Simulation summary

formula & symmetry & theory & result \\
\hline
SrTiO3 & P21/m & r²SCAN with spin–orbit coupling & spin splitting ΔE_VB 0.00 meV; spin-splitting parameter α of the valence band 0.00 eV Å; spin splitting of the conduction band 0.00 meV; k-linear conduction-band spin-splitting coefficient 0.00 eV Å \\
C₁₈H₉Cl₃N₆O₃ & P1̄ & r²SCAN+rVV10 & minimum carbon–hydrogen bond distance d_min 1.08 Å; minimum carbon–nitrogen bond distance d_min 1.32 Å; minimum carbon–oxygen bond distance d_min 1.35 Å; smallest carbon–carbon separation d_min 1.38 Å; minimum carbon–chlorine bond distance d_min 1.73 Å \\
VIBr₃ & Pmn2₁ & hybrid DFT (HSE06) & computed VBM–CBM gap 1.60 eV \\
Ca2Ga3Al4Ge & P-4m2 & DFT (r2SCAN) & abs(C_Q) for Ge 37.2 MHz; Ge NQR frequency ν_NQR (highest line) 6.21 MHz \\
SnPd₇As₂Te₂ & I4/mmm & DFT (r2SCAN) & maximum ρλ over the transport axes 138 ×10⁻¹⁶ Ω m² \\
GaPt₂Pd₈ & C2/m & DFT (r2SCAN) & modulus of rigidity (G) 50.8 GPa; tensile modulus 140 GPa; negative ratio of transverse to axial strain 0.38; density ρ 13.3 g/cm³; incompressibility K 199 GPa; universal anisotropy index (5G_V/G_R + K_V/K_R − 6) 1.6 \\
PtPd₂Zr & Cmcm & DFT (r2SCAN) & unscreened Drude plasma energy 3.31 eV; minimum Drude plasma frequency over polarization directions 2.79 eV; ħω of the lowest plasmon 22.83 eV; solar energy absorption of an opaque layer 45 %; visible transmittance T_vis at a film thickness of 10 nm 12 %; spectral width of the hyperbolic regime 0.00 eV \\
Pd₅ZrSb & P4/mmm & DFT (r2SCAN) & modulus of rigidity (G) 48.8 GPa; tensile modulus 132 GPa; negative ratio of transverse to axial strain 0.35; density ρ 10.1 g/cm³; incompressibility K 151 GPa; universal anisotropy index (5G_V/G_R + K_V/K_R − 6) 0.55 \\
MnCoMgF₆ & P3̄1c & r²SCAN+U & Pugh's ductility index (B/G) 2.43; longitudinal wave velocity 6.12 km s⁻¹; transverse sound velocity 3.16 km s⁻¹; v_m 3.53 km s⁻¹; characteristic Debye temperature Θ 462 K; minimum lattice contribution to the thermal conductivity 1.3 W m-1 K-1 \\
tetragonal Heusler MnRh₂Sb & - & DFT (r2SCAN) & density of states at the Fermi level 0.32 per eV per atom \\
Co3Pt & Cmmm & DFT (r2SCAN) & average Bader charge of Co 0.26 e; average Bader charge of Pt -0.79 e \\
AgCs₂Se₆ & P1̄ & r²SCAN+rVV10 & V_zz at the Cs nucleus -3.22 ×10²¹ V/m²; cesium electric field gradient (EFG) asymmetry parameter 0.81; abs(C_Q) for Cs 0.267 MHz; Cs NQR frequency ν_NQR (highest line) 0.053 MHz; V_zz at the Ag nucleus 13.2 ×10²¹ V/m²; silver electric field gradient (EFG) asymmetry parameter 0.36 \\
IrScGe & Pnma & DFT (r2SCAN) & L* 74; a* 2; CIELAB b* (+ yellow, − blue) 1; colour coordinate C* (CIELAB) 2 \\
Ga₄HfSc₃ & Pmma & DFT (r2SCAN) & occupation n_3d per Sc atom 1.9; DOS-weighted average of E − E_F over occupied Sc 3d states -1.98 eV; occupation n_5d per Hf atom 3.2; DOS-weighted average of E − E_F over occupied Hf 5d states -2.23 eV; occupation n_4s per Ga atom 1.2; DOS-weighted average of E − E_F over occupied Ga 4s states -6.85 eV \\
CuCo₅Mg₂B₂ & Pbam & r²SCAN with spin–orbit coupling & orbital magnetic moment of copper with spins along the b axis 0.001 μ_B; orbital contribution to the Cu magnetic moment with spins oriented along the a axis 0.003 μ_B \\
SnScAuS₃ & Cmcm & DFT (r2SCAN) & V_zz at the Sc nucleus 2.26 ×10²¹ V/m²; scandium electric field gradient (EFG) asymmetry parameter 0.08; abs(C_Q) for Sc 12.0 MHz; Sc NQR frequency ν_NQR (highest line) 2.57 MHz; V_zz at the Sn nucleus 13.2 ×10²¹ V/m²; tin electric field gradient (EFG) asymmetry parameter 0.70 \\
SbO₂ & Pna2₁ & DFT (r2SCAN) & Pugh's ductility index (B/G) 1.47; longitudinal wave velocity 5.58 km s⁻¹; transverse sound velocity 3.34 km s⁻¹; v_m 3.69 km s⁻¹; characteristic Debye temperature Θ 467 K; minimum lattice contribution to the thermal conductivity 1.2 W m-1 K-1 \\
Al₃Ir₂Mg & Cmmm & DFT (r2SCAN) & L* 71; a* 5; CIELAB b* (+ yellow, − blue) 15; colour coordinate C* (CIELAB) 16 \\
VNiZnO₄ & Imma & r²SCAN+U & occupation n_2p per O atom 5.1; VBM-referenced center of mass of the occupied O 2p partial DOS -3.87 eV \\
NiCoYB₂ & I4̄m2 & DFT (r2SCAN) & yttrium 4d density of states at the Fermi energy per eV per yttrium atom 0.71; cobalt 3d density of states at the Fermi energy per eV per cobalt atom 0.51; nickel 3d density of states at the Fermi energy per eV per nickel atom 0.29; boron 2p density of states at the Fermi energy per eV per boron atom 0.22 \\
AgZn4Al & C2/c & DFT (r2SCAN) & C46 2.3 GPa \\
Na2OsO5(O2) & P21 & DFT (r2SCAN) & electron effective mass 9.50 m_0 \\
MnRhPdPt & Pmmm & DFT (r2SCAN) & ħω_p 5.44 eV; v_F,rms 4.46 ×10⁵ m/s; resistivity–mean free path product (ρλ) 7.97 ×10⁻¹⁶ Ω m²; lowest Drude plasma frequency 5.25 eV; ω_p,max 5.68 eV; ρ_0λ along the best axis 7.66 ×10⁻¹⁶ Ω m² \\
LiTaIr2 & Fm-3m & DFT (r2SCAN) & imaginary dielectric function ε_2 (interband only) at 3 eV 26; imaginary dielectric function ε_2 (interband only) at 5 eV 13 \\